Calculated properties

Ta3Ru3Pd2 (space group Pmmm) was studied in r2SCAN meta-GGA, where its mean density of states in a window of roughly ±0.2 eV centred on EF equals 0.702 states/eV per atom. Ti3MoRu3Co (space group P4mm) was studied in DFT-LDA (remark: doubtful), where its E_f equals -0.46 eV atom⁻¹.